First-principles data

## 4H-SiC, phosphorus interstitial defect, 4H polytype, +3 charge state, defect concentration 1×10²⁰ cm⁻³, free-carrier scattering neglected
r²SCAN + T-matrix and Boltzmann transport results
remark: this method missed its lab check on dopants that give free carriers; the defect's scattering is probably a little low
lattice thermal conductivity perpendicular to the c axis at 300 K: 260 W/(m K)
lattice thermal conductivity along the c axis at 300 K: 221 W/(m K)